{"compound": "AsSeS", "space_group": "Fdd2", "method": "r2SCAN meta-GGA", "formation energy [eV/atom]": -0.09}
{"compound": "TiNbZn", "space_group": "P63/mmc", "method": "r2SCAN meta-GGA", "formation energy [eV/atom]": -0.03}